Simulation summary

free-standing 4-cation-layer film of hexagonal P-3m1 La₂O₃ with (0001) faces, indexed on a 3.9 × 3.9 × 6.1 Å cell, 2×2 cell, with 1 × (O replaced by 2 Cl) on each face per 53 Å² cell | r²SCAN+rVV10 (remark: not checked against measurements; the film left that phase as it relaxed, and what it became depends on the search) | average cation Bader charge in cation layer 1 from the surface (averaged over both surfaces): 2.08 e | average cation Bader charge in cation layer 2 from the surface (averaged over both surfaces): 2.07 e
gaseous Co(CO)2(NO)(PMe3), name: dicarbonyl(nitrosyl)(trimethylphosphine)cobalt | G0W0@ωB97X-D3(BJ)//ωB97X-D3(BJ) (remark: not checked against measurements; spin-contaminated) | electron binding energy of occupied level 25, numbered downward from the highest with degenerate levels taken together: 15.9 eV | electron binding energy of occupied level 26, numbered downward from the highest with degenerate levels taken together: 16.2 eV | electron binding energy of occupied level 27, numbered downward from the highest with degenerate levels taken together: 16.6 eV | electron binding energy of occupied level 28, numbered downward from the highest with degenerate levels taken together: 18.3 eV | electron binding energy of occupied level 29, numbered downward from the highest with degenerate levels taken together: 18.6 eV | electron binding energy of occupied level 30, numbered downward from the highest with degenerate levels taken together: 18.8 eV
Ir/Au(111) (single adatom, 1.5% biaxial tensile strain) | r²SCAN+rVV10 (remark: functionals disagree on its spin) | energy change on exchange with a surface atom: -1.436 eV
cadmium(II) telluride (CdTe) in F4̄3m, cubic, (100) cleavage, cut between atomic planes 1.64 Å apart, with Te outermost on one side and Cd on the other | r2SCAN (remark: not checked against measurements; the clean faces are a reconstruction, which may need heat to form; may depend on the slab's thickness) | Griffith work of fracture after relaxation in a 1×1 in-plane cell (both fracture surfaces together): 2.07 J/m2